{"formula": "Zn4S3Se", "sg": "Cm", "xc": "DFT (PBEsol)", "theoretical energy gap [eV]": 1.53}
{"formula": "rubidium potassium silver phosphide Rb3KAg2P2", "sg": "Pm", "case": "neutral K vacancy, periodic cell with 32 atoms", "xc": "hybrid DFT (HSE06)", "theoretical largest E_g near the Fermi energy [eV]": 1.608, "theoretical occupied-unoccupied gap [eV]": 0.000, "net spin magnetisation per cell [μB]": 1, "maximum atom-resolved spin moment [μB]": 0.137}
{"formula": "Sc3Ru2Pt intermetallic", "case": "thin film exposing the (101) face, approx. thickness: 12 Å, orientation: {310} (parent cubic basis), substitution: Fe for outermost Ru", "xc": "DFT (r2SCAN)", "workfunction [eV]": 3.25}
{"formula": "SrH2PbO2Br2", "sg": "Cm", "case": "(010) surface, 4.0 Å film", "xc": "DFT (r2SCAN)", "electron affinity [eV]": 2.23}
{"formula": "NbFr2SeBr5(100) surface", "sg": "I4mm", "case": "11.3 Å slab", "xc": "DFT (r2SCAN)", "surface energy per unit area [J/m²]": 0.11}
{"formula": "Sb2SeTe2", "sg": "P-1", "case": "2D form, layer number N = 1", "xc": "DFT-LDA", "ionization energy [eV]": 5.28}
{"formula": "HfTiSi", "sg": "Pnma", "case": "(010) surface, 3.6 Å film", "xc": "hybrid DFT (HSE06)", "theoretical energy gap [eV]": 0.00}
{"formula": "Au2InSn intermetallic", "sg": "Pmmn", "case": "(100) surface, 4.2 Å slab", "xc": "DFT (r2SCAN)", "theoretical energy gap [eV]": 0.00}
{"formula": "La8AsTe4S3", "sg": "R-3m", "case": "neutral antisite Te on the S sublattice, 32-atom supercell, referenced to the pure elements", "xc": "rev-vdW-DF2", "remark": "doubtful: it includes the strain energy of another functional's geometry", "formation enthalpy [eV]": 1.71}
{"formula": "Tl2CN2 (thallium cyanamide)", "sg": "P-1", "case": "neutral antisite N on the C sublattice (site 2 of 2), 30-atom supercell, referenced to the pure elements", "xc": "hybrid DFT (HSE06)", "remark": "doubtful: it includes the strain energy of another functional's geometry", "formation enthalpy [eV]": 2.44}
{"formula": "LaYO3 (lanthanum yttriate)", "sg": "P-6m2", "xc": "DFT (PBEsol)", "a-axis lattice constant [Å]": 6.112, "lattice parameter c [Å]": 3.125, "crystallographic density D_x [g/cm^3]": 4.531, "average nearest-neighbour interatomic distance [Å]": 2.320, "mean Y–neighbor distance (6 nearest neighbors) [Å]": 2.294}
{"formula": "Ti6Ru5Ir intermetallic", "sg": "Immm", "case": "(001) surface, 12.9 Å slab", "xc": "MS-PBEl", "workfunction [eV]": 4.44}
{"formula": "Au2SiTe4", "sg": "I-42m", "xc": "DFT (PBEsol)", "bulk elastic modulus [GPa]": 37}
{"formula": "LaAu2ZnGa", "sg": "I-4m2", "xc": "PBEsol+D3", "electronic density of states near the Fermi level (within about 0.2 eV) [states/eV per atom]": 0.640}
{"formula": "Ca2AgAuAs2", "sg": "P-6m2", "case": "(11-20) surface, 4.4 Å film", "xc": "r2SCAN+SOC", "ionization energy [eV]": 4.05}
{"formula": "Pb6S2Se3Te", "sg": "P-3m1", "case": "Sn substituting for Pb (site 1 of 3), 1 in 24", "xc": "WC", "remark": "doubtful: the cells may differ in a second way, such as a distortion that only some of them made, so their differences needn't come from the stated change", "theoretical largest E_g near the Fermi energy [eV]": 0.253, "theoretical occupied-unoccupied gap [eV]": 0.253}
{"formula": "Li2MnSnSe4", "sg": "I-4", "case": "neutral Se interstitial, 32-atom cell, from the pure elements", "xc": "DFT (r2SCAN)", "formation enthalpy [eV]": 1.47}
{"formula": "PtZnIn intermetallic", "sg": "F-43m", "case": "(110) surface, 6.5 Å slab", "xc": "r2SCAN+SOC", "theoretical energy gap [eV]": 0.00}
{"formula": "CsC2O2", "sg": "C2/m", "case": "neutral Cs interstitial, 40-atom cell", "xc": "DFT-LDA", "net spin magnetisation per cell [μB]": 0.977, "maximum atom-resolved spin moment [μB]": 0.070}
{"formula": "hafnium vanadium carbide Hf4VC5", "sg": "R-3m", "case": "neutral antisite vanadium on the Hf sublattice (site 2 of 2), 30-atom supercell, referenced to the pure elements", "xc": "MACE-MPA-0 (machine-learned potential)", "formation enthalpy [eV]": 1.67}
{"formula": "Zn4Ni4Co4Zr3Hf", "sg": "P-43m", "xc": "DFT-LDA", "electronic density of states near the Fermi level (within about 0.4 eV) [states/eV per atom]": 0.739}
{"formula": "MoNb2CN2", "sg": "P3m1", "xc": "hybrid DFT (HSE06)", "electronic density of states near the Fermi level (within about 0.4 eV) [states/eV per atom]": 0.117}
{"formula": "indium gallium arsenide In4GaAs5", "sg": "I-4", "case": "(100) surface, 9.5 Å slab", "xc": "DFT (r2SCAN)", "surface energy per unit area [J/m²]": 0.87}
{"formula": "hafnium niobium telluride HfNbTe4", "sg": "P-3m1", "case": "Ta-for-Nb substitution, 1 of 4 replaced", "xc": "rev-vdW-DF2", "remark": "doubtful: it includes the strain energy of another functional's geometry", "ΔE_sub [eV]": 0.33}